Calculations on a Ga atom (bonded to 4 O; 3.44 Å from the defect) at an O vacancy (charge 0; the missing O was bonded to 2 In and 1 Ga; nearest metals Ga at 1.5 Å, In at 1.8 Å, In at 2.4 Å, Zn at 3.2 Å and Zn at 3.2 Å) in InGaZnO4 (amorphous, quench rate = 3 K/ps) with r2SCAN (remark: not checked against measurements; a learned potential made the glass; with the core hole its sign may differ) yield an initial-state Ga 1s binding-energy shift (relative to its element's mean in the defect-free film) of 0.37 eV and an initial-state Ga 1s binding-energy shift (relative to the same atom without the defect) of 0.12 eV.